Computed values

Compound; Space group; Case; Method; Remark; Result
Y2GaSi2; Immm; -; vdW-DF3-opt1; -; average volume per atom 20.1 Å^3/atom
MgIn2Se4; R-3m, no. 166; -; PET-OMAD-S+D3(BJ) (machine-learned potential); without LO-TO splitting; maximum zone-center phonon frequency (no LO-TO splitting) 275 cm^-1
Ta3Ir; Pm-3n, no. 223; -; PET-OMAD-S (machine-learned potential); without LO-TO splitting; maximum zone-center phonon frequency (no LO-TO splitting) 253 cm^-1
1T-TiS2; -; uniaxial strain ∥ [11-20]: +1%; HSE06+D3(BJ); without LO-TO splitting; maximum zone-center phonon frequency (no LO-TO splitting) 411 cm^-1